DFT results

Crystal, Space group, Case, Functional, Result
KTlIn2Cl4, P2/m, -, HSE06 hybrid DFT, computed minimum direct band gap 2.506 eV
HfWTi2Si4, "Pmm2, #25", at 6 GPa, HSE06 hybrid DFT, computed E_gap 0.0 eV
TiNbCo2Cu, "P42/mnm, #136", -, HSE06 hybrid DFT, computed E_gap 0.0 eV
Pt4PdNi7, "P-1, #2", -, PBEsol+DMFT, largest persistent d-electron local moment in the paramagnet 0.387 μB; instantaneous d-shell moment (maximum over sites) 1.062 μB; quasiparticle mass enhancement 1.921